r2SCAN meta-GGA run on Dy5Hg2Sn in I4/mcm, (100) surface finished: work function φ = 3.3 eV
the study of a defect in HSE06 (with r2SCAN+rVV10's lattice and size correction) run on As2SeS2 in No. 14, S_i finished: depth of the defect donor level from the conduction band edge (HSE06 hybrid functional) = 1.77 eV, deepest defect transition level measured from the nearer of the VBM and CBM (HSE06) = 0.07 eV
HSE06 hybrid DFT run on rocksalt-derived NbMg2N3 in No. 12 finished: calculated minimum direct energy gap = 2.23 eV, density ρ = 4.92 g/cm^3, energy above the convex hull of competing phases = 18 meV atom⁻¹
r2SCAN meta-GGA run on Cu3Ag3P2S8 in No. 1 finished: atomic volume = 19 A^3/atom
r2SCAN+U run on MnCa4O5 in No. 87, (310) surface plane finished: specific surface energy = 0.8 J/m^2
r2SCAN meta-GGA run on Al4Nb2Zr in No. 139, (112) surface plane finished: specific surface energy = 2.0 J/m^2
G0W0 from r2SCAN (with r2SCAN's spin-orbit coupling added) run on K4HfSe4 in P42/nmc finished: calculated smallest direct gap from G0W0 with spin-orbit coupling = 4.61 eV, calculated Eg,dir − Eg (G0W0+SOC) = 0.00 eV
r2SCAN+D4 run on MoCu2Br6 in No. 148 finished: density ρ = 4.99 g/cm^3, energy above the convex hull of competing phases = 48 meV atom⁻¹, DOS at EF = 0.61 per eV per atom
r2SCAN meta-GGA run on Ru2WMg in No. 225, (110) surface plane finished: specific surface energy = 2.6 J/m^2
r2SCAN+rVV10 run on Ag2ZnSnTe2Se2 in C2 finished: formation energy = -0.3 eV/atom
r2SCAN meta-GGA run on Hf4DyO2N4 in No. 63 finished: shear modulus = 103 GPa, Young's modulus = 267 GPa
HSE06 hybrid DFT run on YIn3S6 in P21/m finished: calculated band gap = 2.0 eV